Relaxed structures from a DFT study of Y on Si's site in SiC (P63mc); 4H polytype, quasi-cubic (k) Si site, neutral

They can include metastable forms, forms that only their symmetry keeps from distorting, and reference structures, such as a clean host or a free molecule. Many lattices were held, and may come from another functional.

A supercell with the defect (36 C, 35 Si and 1 Y atoms, net moment 1 μB), relaxed in r2SCAN:
72
Lattice="9.228 0 0 4.614 7.9917 0 0 0 10.0714" pbc="T T T"
Si 1.571 2.668 0.002
Si 4.606 2.664 0.003
Si 7.667 2.729 0.019
Si 3.085 5.29 0.002
Si 6.163 5.31 0.003
Si 7.707 7.984 0.004
Si 10.694 7.974 0.018
C 1.537 2.652 1.894
C 4.615 2.659 1.887
C 7.699 2.653 1.895
C 3.082 5.328 1.893
C 6.156 5.327 1.894
C 9.234 5.32 1.877
C 7.689 7.982 1.894
C 10.776 7.983 1.895
C 4.619 7.984 2.132
Si 3.077 1.768 2.521
Si 6.151 1.772 2.519
Si 4.618 4.436 2.521
Si 7.695 4.44 2.515
Si 10.771 4.432 2.514
Si 9.227 7.093 2.515
Si 9.237 1.763 2.573
Si 6.15 7.1 2.567
Si 12.315 7.096 2.573
C 3.075 1.77 4.414
C 6.152 1.772 4.41
C 4.615 4.437 4.414
C 7.694 4.442 4.397
C 10.764 4.437 4.4
C 9.225 7.093 4.397
C 9.227 1.793 4.459
C 6.166 7.091 4.46
C 12.285 7.089 4.459
Si 4.612 2.661 5.038
Si 7.687 2.678 5.025
Si 10.768 2.672 5.038
Si 6.161 5.319 5.035
Si 9.23 5.322 5.028
Si 12.294 5.315 5.038
Si 7.699 7.981 5.035
Si 10.749 7.98 5.025
Si 13.838 7.989 5.054
C 4.61 2.662 6.932
C 7.679 2.692 6.895
C 10.769 2.677 6.908
C 6.165 5.316 6.904
C 9.228 5.324 6.918
C 12.29 5.312 6.908
C 7.702 7.98 6.904
C 10.732 7.98 6.895
C 9.216 0.003 6.998
Si 1.591 0.914 7.536
Si 7.617 0.926 7.475
Si 9.229 3.547 7.54
Si 4.614 6.15 7.536
Si 7.689 6.212 7.546
Si 10.767 6.211 7.54
Si 4.602 0.883 7.556
Si 3.071 3.55 7.565
Si 6.146 3.557 7.555
C 1.782 1.007 9.349
C 7.309 1.105 9.298
C 4.629 5.937 9.349
C 4.605 0.885 9.449
C 9.234 3.535 9.44
C 6.146 3.554 9.45
C 7.698 6.206 9.443
C 10.78 6.214 9.441
C 3.068 3.551 9.458
Y 9.134 0.049 9.963
Si 9.236 5.319 10.066

A supercell with the defect (128 C, 127 Si and 1 Y atoms, net moment 1 μB), relaxed in r2SCAN:
256
Lattice="12.304 0 0 6.152 10.6556 0 0 0 20.1428" pbc="T T T"
Si 9.174 0.002 -0.002
Si 4.626 2.671 0
Si 7.684 2.663 -0.001
Si 10.713 2.689 -0.001
Si 13.881 2.75 0.015
Si 6.148 5.326 -0.001
Si 9.225 5.328 0.007
Si 12.296 5.327 0.002
Si 15.373 5.341 0.009
Si 10.762 7.985 0.002
Si 13.833 7.987 0.001
Si 9.322 10.643 0.015
Si 12.309 10.643 0.01
C 4.61 2.663 1.887
C 7.686 2.662 1.888
C 10.761 2.661 1.892
C 13.837 2.662 1.893
C 6.147 5.328 1.888
C 9.226 5.327 1.894
C 12.298 5.323 1.89
C 15.371 5.327 1.894
C 7.684 7.99 1.892
C 10.759 7.989 1.89
C 13.835 7.988 1.89
C 16.91 7.989 1.892
C 12.298 10.649 1.895
C 9.223 10.652 1.894
C 15.372 10.651 1.892
C 18.449 10.652 2.112
Si 3.075 1.776 2.525
Si 6.151 1.774 2.52
Si 9.224 1.771 2.523
Si 4.611 4.441 2.52
Si 7.686 4.439 2.52
Si 10.76 4.436 2.526
Si 13.837 4.442 2.53
Si 6.145 7.106 2.523
Si 9.221 7.102 2.526
Si 12.3 7.102 2.521
Si 15.377 7.105 2.526
Si 10.765 9.763 2.53
Si 13.84 9.765 2.526
Si 12.294 1.77 2.565
Si 7.679 9.763 2.564
Si 16.914 9.766 2.554
C 3.072 1.775 4.418
C 6.15 1.776 4.414
C 9.228 1.775 4.42
C 4.612 4.44 4.414
C 7.688 4.44 4.414
C 10.763 4.442 4.418
C 13.841 4.442 4.42
C 6.15 7.107 4.42
C 9.227 7.102 4.418
C 12.301 7.103 4.415
C 15.376 7.102 4.419
C 10.766 9.767 4.42
C 13.837 9.767 4.419
C 16.895 9.756 4.448
C 12.302 1.801 4.452
C 7.709 9.756 4.452
Si 6.15 0 5.04
Si 4.612 2.664 5.039
Si 7.689 2.663 5.038
Si 6.149 5.329 5.038
Si 9.224 5.327 5.039
Si 12.3 5.327 5.04
Si 15.378 5.328 5.04
Si 10.763 7.99 5.04
Si 13.839 7.991 5.04
Si 18.452 10.654 5.031
Si 10.761 2.669 5.052
Si 13.84 2.669 5.053
Si 7.691 7.987 5.052
Si 16.91 7.989 5.051
Si 9.23 10.653 5.053
Si 15.372 10.652 5.051
C 3.077 0.002 6.936
C 6.149 0.001 6.927
C 9.221 0.002 6.936
C 12.301 -0.001 6.928
C 1.54 2.665 6.936
C 4.612 2.664 6.926
C 7.687 2.664 6.927
C 10.759 2.665 6.936
C 3.075 5.326 6.927
C 6.149 5.327 6.927
C 9.224 5.326 6.927
C 12.301 5.327 6.926
C 4.611 7.987 6.936
C 7.687 7.987 6.936
C 10.763 7.991 6.926
C 13.839 7.991 6.926
Si 1.534 0.886 7.558
Si 4.612 0.888 7.56
Si 7.686 0.888 7.56
Si 10.763 0.886 7.558
Si 3.075 3.551 7.56
Si 6.149 3.551 7.555
Si 9.223 3.551 7.56
Si 12.3 3.55 7.559
Si 4.611 6.213 7.56
Si 7.686 6.213 7.56
Si 10.761 6.214 7.555
Si 13.839 6.214 7.555
Si 6.148 8.879 7.558
Si 9.224 8.878 7.559
Si 12.3 8.879 7.555
Si 15.377 8.878 7.559
C 6.148 3.55 9.449
C 10.761 6.213 9.447
C 13.839 6.213 9.447
C 12.3 8.878 9.447
C 1.534 0.886 9.452
C 4.611 0.887 9.452
C 7.686 0.887 9.452
C 10.762 0.886 9.452
C 9.223 3.55 9.452
C 3.073 3.55 9.452
C 12.3 3.55 9.45
C 4.611 6.213 9.452
C 7.685 6.213 9.452
C 6.148 8.878 9.452
C 9.224 8.878 9.45
C 15.376 8.878 9.451
Si 3.073 -0.001 10.071
Si 6.15 0 10.07
Si 9.226 -0.001 10.073
Si 12.301 -0.001 10.072
Si 4.613 2.664 10.072
Si 7.686 2.664 10.073
Si 10.763 2.663 10.072
Si 13.839 2.663 10.071
Si 6.149 5.326 10.073
Si 9.224 5.326 10.071
Si 12.301 5.328 10.067
Si 15.378 5.327 10.07
Si 7.687 7.991 10.072
Si 10.764 7.99 10.067
Si 13.838 7.99 10.068
Si 16.915 7.992 10.073
C -0.001 0.001 11.959
C 3.075 -0.001 11.959
C 6.152 0.001 11.954
C 9.228 0 11.961
C 4.614 2.665 11.958
C 7.688 2.665 11.959
C 10.765 2.664 11.96
C 13.84 2.665 11.959
C 3.076 5.329 11.955
C 6.151 5.328 11.959
C 9.226 5.328 11.956
C 12.302 5.33 11.952
C 7.689 7.993 11.96
C 10.766 7.99 11.952
C 13.839 7.991 11.953
C 16.917 7.994 11.961
Si 3.078 1.778 12.583
Si 6.152 1.777 12.587
Si 9.227 1.778 12.587
Si 12.304 1.774 12.589
Si 4.614 4.442 12.587
Si 7.69 4.441 12.589
Si 10.766 4.443 12.583
Si 13.841 4.445 12.579
Si 6.152 7.104 12.587
Si 9.23 7.104 12.583
Si 12.304 7.105 12.583
Si 15.378 7.105 12.582
Si 7.687 9.77 12.59
Si 10.769 9.766 12.579
Si 13.841 9.767 12.582
Si 16.922 9.771 12.592
C 3.08 1.78 14.474
C 6.154 1.778 14.481
C 9.229 1.779 14.478
C 12.306 1.777 14.488
C 4.615 4.444 14.481
C 7.691 4.442 14.483
C 10.768 4.447 14.472
C 13.843 4.452 14.468
C 6.153 7.106 14.479
C 9.233 7.105 14.472
C 12.305 7.106 14.477
C 15.377 7.107 14.471
C 7.69 9.772 14.488
C 10.775 9.765 14.467
C 13.841 9.766 14.47
C 16.925 9.774 14.492
Si 0.004 0.004 15.132
Si 4.616 2.667 15.102
Si 7.691 2.665 15.106
Si 10.764 2.674 15.093
Si 13.845 2.68 15.079
Si 6.153 5.331 15.107
Si 9.229 5.33 15.101
Si 12.303 5.332 15.099
Si 15.38 5.334 15.097
Si 7.696 7.988 15.094
Si 10.768 7.991 15.099
Si 13.841 7.992 15.1
Si 16.912 7.989 15.094
Si 9.242 10.652 15.079
Si 12.308 10.654 15.097
Si 15.373 10.654 15.092
C 4.616 2.666 16.992
C 7.691 2.664 16.995
C 10.762 2.684 16.969
C 13.849 2.698 16.956
C 6.151 5.331 16.996
C 9.229 5.33 16.986
C 12.303 5.33 16.989
C 15.378 5.336 16.983
C 7.704 7.982 16.97
C 10.767 7.991 16.989
C 13.838 7.99 16.989
C 16.901 7.984 16.967
C 9.26 10.646 16.955
C 15.362 10.646 16.966
C 12.308 10.651 16.983
C 0.01 0.008 17.074
Si 1.616 0.933 17.543
Si 4.631 0.887 17.613
Si 7.684 0.884 17.625
Si 10.697 0.923 17.606
Si 3.083 3.569 17.613
Si 6.154 3.554 17.626
Si 9.224 3.56 17.625
Si 12.3 3.554 17.609
Si 4.607 6.215 17.626
Si 7.694 6.212 17.625
Si 10.763 6.215 17.621
Si 13.839 6.216 17.621
Si 6.148 8.807 17.611
Si 9.228 8.876 17.61
Si 12.302 8.878 17.621
Si 15.375 8.878 17.617
C 10.488 1.021 19.421
C 1.938 1.114 19.37
C 6.133 8.592 19.425
C 4.661 0.893 19.51
C 7.642 0.885 19.518
C 12.298 3.537 19.511
C 3.104 3.591 19.51
C 6.152 3.554 19.518
C 9.205 3.585 19.518
C 4.588 6.181 19.518
C 7.706 6.184 19.519
C 10.76 6.212 19.517
C 13.831 6.21 19.518
C 9.215 8.88 19.511
C 12.294 8.873 19.518
C 15.368 8.873 19.514
Y 0.088 0.069 20.004
Si 4.594 7.95 20.14
Si 7.683 7.941 20.14

A supercell with the defect (36 C, 35 Si and 1 Y atoms, net moment 1 μB), relaxed in HSE06 with r2SCAN's correction to the forces for the k-mesh:
72
Lattice="9.2062 0 0 4.6031 7.9728 0 0 0 10.0483" pbc="T T T"
Si 1.563 2.658 0
Si 4.592 2.659 0.002
Si 7.651 2.733 0.021
Si 3.076 5.276 0.001
Si 6.148 5.299 0.002
Si 7.679 7.969 0.001
Si 10.66 7.956 0.019
C 1.534 2.65 1.889
C 4.605 2.656 1.883
C 7.683 2.651 1.891
C 3.076 5.319 1.888
C 6.143 5.318 1.889
C 9.214 5.312 1.872
C 7.672 7.966 1.888
C 10.752 7.968 1.891
C 4.609 7.969 2.124
Si 3.073 1.77 2.514
Si 6.14 1.775 2.513
Si 4.611 4.431 2.514
Si 7.681 4.437 2.509
Si 10.749 4.428 2.507
Si 9.208 7.083 2.509
Si 9.22 1.766 2.568
Si 6.14 7.09 2.561
Si 12.289 7.084 2.569
C 3.075 1.776 4.403
C 6.144 1.778 4.399
C 9.212 1.799 4.449
C 4.611 4.436 4.403
C 7.684 4.442 4.385
C 10.745 4.436 4.389
C 6.158 7.084 4.448
C 9.209 7.087 4.386
C 12.262 7.082 4.449
Si 9.206 0.005 5.041
Si 4.604 2.662 5.026
Si 7.672 2.681 5.011
Si 10.747 2.673 5.026
Si 6.15 5.314 5.022
Si 9.212 5.318 5.016
Si 12.269 5.309 5.025
Si 7.683 7.971 5.024
Si 10.725 7.97 5.012
C 4.601 2.659 6.916
C 7.662 2.692 6.877
C 10.744 2.674 6.893
C 6.152 5.308 6.887
C 9.208 5.316 6.902
C 12.262 5.302 6.892
C 7.683 7.966 6.889
C 10.706 7.966 6.878
C 9.193 0.006 6.979
Si 7.597 0.927 7.447
Si 1.581 0.912 7.522
Si 4.588 0.884 7.538
Si 3.062 3.542 7.549
Si 9.206 3.541 7.523
Si 6.13 3.551 7.538
Si 4.602 6.137 7.515
Si 7.67 6.2 7.529
Si 10.741 6.199 7.522
C 1.75 0.994 9.333
C 7.279 1.112 9.271
C 4.615 5.92 9.325
C 4.586 0.882 9.427
C 3.054 3.539 9.436
C 6.127 3.541 9.427
C 9.208 3.528 9.418
C 7.676 6.191 9.42
C 10.753 6.199 9.418
Y 9.089 0.043 9.941
Si 9.213 5.31 10.041

A supercell with the defect (36 C, 35 Si and 1 Y atoms, net moment 1 μB), relaxed in PBEsol with r2SCAN's correction to the forces for the k-mesh:
72
Lattice="9.2371 0 0 4.6185 7.9995 0 0 0 10.0796" pbc="T T T"
Si 3.107 0.02 0.01
Si 6.137 0.013 0.005
Si 4.615 2.661 0.002
Si 7.689 2.663 0.006
Si 10.772 2.719 0.015
Si 6.177 5.269 0.016
Si 12.256 5.302 0.021
C 3.064 0.007 1.897
C 6.155 0.005 1.897
C 4.612 2.671 1.889
C 7.697 2.669 1.897
C 10.764 2.677 1.9
C 6.148 5.342 1.897
C 9.224 5.344 1.878
C 12.306 5.348 1.9
C 9.231 0.009 2.103
Si 3.074 1.79 2.522
Si 6.156 1.785 2.523
Si 4.611 4.45 2.522
Si 7.696 4.449 2.517
Si 10.763 4.459 2.519
Si 9.233 7.121 2.516
Si 9.232 1.78 2.564
Si 6.148 7.124 2.568
Si 12.316 7.13 2.564
C 3.078 1.791 4.416
C 6.159 1.789 4.418
C 4.617 4.455 4.415
C 7.704 4.455 4.402
C 10.767 4.462 4.4
C 9.238 7.119 4.403
C 9.239 1.803 4.46
C 6.176 7.111 4.459
C 12.302 7.114 4.458
Si 3.089 0.005 5.036
Si 6.145 0.005 5.04
Si 4.616 2.674 5.043
Si 7.694 2.684 5.04
Si 10.773 2.691 5.032
Si 6.168 5.329 5.031
Si 9.231 5.344 5.033
Si 12.299 5.334 5.029
Si 9.237 0.005 5.058
C 3.098 0 6.911
C 4.614 2.669 6.939
C 7.692 2.682 6.913
C 10.772 2.699 6.903
C 6.174 5.313 6.904
C 9.229 5.339 6.925
C 12.288 5.319 6.902
C 10.759 7.996 6.913
C 4.624 7.994 7.005
Si 1.595 0.935 7.516
Si 7.642 0.914 7.548
Si 4.611 6.14 7.497
Si 7.686 6.227 7.547
Si 4.617 0.888 7.571
Si 6.158 3.547 7.568
Si 3.07 3.556 7.563
Si 9.227 3.559 7.552
Si 10.766 6.225 7.551
C 1.813 1.1 9.334
C 4.592 5.802 9.323
C 7.486 0.995 9.368
C 7.658 6.236 9.448
C 10.753 6.228 9.45
C 4.616 0.879 9.465
C 6.164 3.532 9.461
C 3.071 3.556 9.457
C 9.222 3.565 9.45
Y 4.693 7.91 9.934
Si 9.213 5.345 10.074
